Computed values

With PET-OMAD-S+D3(BJ) (machine-learned potential), we obtain for MgCdHg2S4 [P3m1] an average volume per atom of 24 Å³/atom.
With HSE, we obtain for Pt2Ag [#139] an average volume per atom of 16 Å³/atom.
With PBEsol+DMFT, we obtain for MnGaAl [#131] a long-time d-shell moment in the paramagnet (maximum over sites) of 1.213 Bohr magnetons, a maximum short-time (τ = 0) d-shell moment of 2.225 Bohr magnetons and a m*/m_band of 2.674.
Calculations on Cu2ZnSnS2Te2 [Fmm2] (at 8 GPa) with PET-OMat-S (machine-learned potential) (remark: without LO-TO splitting) yield a highest phonon wavenumber at q = 0 (without LO–TO splitting) of 323 1/cm.